Simulation summary

At the r2SCAN level, ZrSc5AlAs2 (Amm2) shows a theoretical density of 4.360 g cm⁻³, a mean nearest-neighbour (NN) spacing of 2.820 Å, an a-axis lattice constant of 3.985 Å, a unit-cell parameter b of 12.98 Å, a c of 7.258 Å and a mean first-shell distance at the Sc site of 3.124 Å. According to r2SCAN, Ga4Al2As3Sb3 (P3m1) has a formation enthalpy of -0.33 eV per atom.